orthorhombic Al2SnO5 [Pnma] was studied in DFT-PBEsol, where its effective mass of electrons equals 0.36 m_0.